Computed values

Zn<sub>3</sub>Hg<sub>3</sub>S<sub>5</sub>Se in No. 1 by DFT-PBEsol => formation enthalpy -0.47 eV/atom
Y4Ge2SeS in R3m by DFT-PBEsol => formation enthalpy -1.36 eV/atom
Cu<sub>2</sub>B<sub>2</sub>SSe<sub>3</sub> in No. 7 by DFT-PBEsol (remark: doubtful: it relaxed to a cell whose proportions differ from the given one's by over 8%) => formation enthalpy -0.20 eV/atom
BaIr<sub>2</sub>B<sub>2</sub> in No. 139 by RPA@r2SCAN => formation enthalpy -0.50 eV/atom
Fe<sub>13</sub>Ni in No. 38 by PET-OMat-S (machine-learned potential) => formation enthalpy 0.06 eV/atom
RhNiAl<sub>2</sub> in No. 225 by DFT (LDA) => formation enthalpy -0.83 eV/atom
HgAsN in No. 156 by hybrid DFT (HSE06) (remark: doubtful: it relaxed to a cell whose proportions differ from the given one's by over 8%) => formation enthalpy 0.49 eV/atom
Nb5MnAu4 in P4/mmm by DFT (r2SCAN) => formation enthalpy -0.06 eV/atom
C<sub>8</sub>H<sub>2</sub>F<sub>4</sub>O<sub>4</sub> in No. 12 by rVV10 => formation enthalpy -0.89 eV/atom
Nb<sub>6</sub>MoCo<sub>5</sub> in No. 71 by DFT-PBEsol => formation enthalpy -0.04 eV/atom
TaW<sub>3</sub>S<sub>7</sub>Se in No. 156 by DFT (LDA) (remark: doubtful: it includes the strain energy of another functional's geometry) => formation enthalpy -1.07 eV/atom
BiAs<sub>7</sub>S<sub>12</sub> in No. 6 by r2SCAN+D3(BJ) (remark: doubtful: the reference from which the result counts may be unsound) => formation enthalpy -0.22 eV/atom
ordered GaSe<sub>0.75</sub>S<sub>0.25</sub> in No. 8, Cm order with 44% unlike pairs by DFT (LDA) (remark: doubtful: it includes the strain energy of another functional's geometry) => formation enthalpy -0.61 eV/atom
W2TiSe6 in P-6m2 by hybrid DFT (HSE06) (remark: doubtful: it includes the strain energy of another functional's geometry) => formation enthalpy -0.78 eV/atom
ordered TiGa<sub>0.5</sub>Al<sub>1.5</sub> in No. 166 by DFT (r2SCAN) => formation enthalpy -0.41 eV/atom
Zr<sub>2</sub>NbRh<sub>2</sub> in No. 71 by PET-OMat-S (machine-learned potential) => formation enthalpy -0.49 eV/atom
Ag2CuInS4 in Aem2 by N12 (remark: doubtful: it includes the strain energy of another functional's geometry) => formation enthalpy -0.11 eV/atom
carbon dioxide (CO<sub>2</sub>) in No. 60 by MACE-MPA-0+D3(BJ) (machine-learned potential) => formation enthalpy -1.51 eV/atom
gallium vanadate (GaVO<sub>4</sub>) in No. 65 by DFT (r2SCAN) => formation enthalpy -2.24 eV/atom
Na2La2AsCl5 in I4/mmm by r2SCAN-L (remark: doubtful: it includes the strain energy of another functional's geometry) => formation enthalpy -2.02 eV/atom
WTiSeS<sub>3</sub>, two-dimensional structure by DFT (r2SCAN) => formation enthalpy -0.98 eV/atom
Sc<sub>4</sub>FePt in No. 123 by DFT (r2SCAN) (remark: doubtful: it includes the strain energy of another functional's geometry) => formation enthalpy -0.39 eV/atom
magnesium indium oxide (MgIn<sub>2</sub>O<sub>4</sub>) in No. 64 by DFT (LDA) (remark: doubtful: it includes the strain energy of another functional's geometry) => formation enthalpy -2.06 eV/atom
Sr4Hf3RuO12 in P4/mmm by DFT (r2SCAN) => formation enthalpy -3.30 eV/atom
MgCd2SnS4 in Imm2 by r2SCAN+rVV10 => formation enthalpy -0.59 eV/atom
ZrB<sub>2</sub>C in No. 166 by hybrid DFT (HSE06) => formation enthalpy -0.43 eV/atom
ordered Zr<sub>0.75</sub>Ti<sub>0.25</sub>Se<sub>2</sub> in No. 215 by MACE-MPA-0 (machine-learned potential) => formation enthalpy -1.03 eV/atom
CsSnI<sub>2</sub>Br in No. 47, started as Pmmm by MACE-MPA-0 (machine-learned potential) => formation enthalpy -1.16 eV/atom
RuPt3GeSi3 in R3 by DFT-PBEsol => formation enthalpy -0.48 eV/atom
ordered GaTe<sub>0.25</sub>S<sub>0.75</sub> in No. 6, P1 order with 39% unlike pairs by N12 (remark: doubtful: it includes the strain energy of another functional's geometry) => formation enthalpy -0.50 eV/atom
K5AuBi2 in R-3m by DFT (r2SCAN) => formation enthalpy -0.53 eV/atom
CaTcF6 in R-3 by DFT (r2SCAN) => formation enthalpy -2.90 eV/atom